With hybrid DFT (HSE06), we obtain for Ag2PbO2 (C2/c, no. 15) a high-frequency dielectric constant ε∞ of 6.16, a refr. index of 2.48, a n_max − n_min of 0.059, an optical reflectivity at photon energies below Eg of 0.181 and an optical polarizability of 13.3 Å³ per formula unit.

Calculations on C10H16CdN2O4S4 (P-1, no. 2) with hybrid DFT (HSE06) yield a high-frequency dielectric constant ε∞ of 2.72, a refr. index of 1.65, a n_max − n_min of 0.157, an optical reflectivity at photon energies below Eg of 0.060 and an optical polarizability of 34.1 Å³ per formula unit.

Calculations on BiCr2SbO8 (Cmmm, no. 65) with hybrid DFT (HSE06) yield a high-frequency dielectric constant ε∞ of 5.08, a refr. index of 2.25, a n_max − n_min of 0.196, an optical reflectivity at photon energies below Eg of 0.148 and an optical polarizability of 18.6 Å³ per formula unit.

With hybrid DFT (HSE06), we obtain for Sr2MgWO6 (I4/m) a high-frequency dielectric constant ε∞ of 3.87, a refr. index of 1.97, a n_max − n_min of 0.010, an optical reflectivity at photon energies below Eg of 0.106 and an optical polarizability of 14.4 Å³ per formula unit.

Calculations on BaAl(BO3)F2 (P6_3/m, no. 176) with hybrid DFT (HSE06) yield a high-frequency dielectric constant ε∞ of 2.61, a refr. index of 1.61, a n_max − n_min of 0.040, an optical reflectivity at photon energies below Eg of 0.055 and an optical polarizability of 8.07 Å³ per formula unit.

With r2SCAN and r2SCAN+rVV10, we obtain for Te2SeO7 (Pmn21) a high-frequency dielectric constant ε∞ of 4.01, a lattice contribution to the static dielectric constant of 10.1, a refr. index of 2.00, a n_max − n_min of 0.024, an optical reflectivity at photon energies below Eg of 0.111 and an optical polarizability of 18.0 Å³ per formula unit.

Calculations on AlP2O6F (C2/c, no. 15) with DFT (r2SCAN) (remark: has imaginary modes) yield a high-frequency dielectric constant ε∞ of 2.34, a refr. index of 1.53, a n_max − n_min of 0.006, an optical reflectivity at photon energies below Eg of 0.044, an optical polarizability of 9.09 Å³ per formula unit and a max. polar LO freq. of 1421 cm-1.

With r2SCAN and r2SCAN+rVV10, we obtain for Y2In2SeS3 (P3m1, no. 156) a high-frequency dielectric constant ε∞ of 7.92, a lattice contribution to the static dielectric constant of 25.7, a refr. index of 2.82, a n_max − n_min of 0.145, an optical reflectivity at photon energies below Eg of 0.226 and an optical polarizability of 34.5 Å³ per formula unit.